* NbPtS4 (P2/m, no. 10): PBE+D3(BJ) energy of formation -0.64 eV per atom
* Li2SbNbO6 (R-3, no. 148): PBEsol lattice constant a 5.148 Å, lattice constant c 13.73 Å, density 5.130 g/cm³, mean distance to the nearest neighbour 1.969 Å, shortest distance from Nb to its first shell of neighbours 1.978 Å, longest distance from Nb to its first shell of neighbours 1.978 Å
* alpha-GeS: r²SCAN (remark: doubtful: it includes the strain energy of another functional's geometry) energy of formation -0.27 eV per atom [experiment: formation enthalpy -69 kJ/mol, or -0.358 eV/atom (298 K)]
* Co4B3 (C2/c, no. 15), under 5 GPa pressure: PBEsol computed band gap 0.00 eV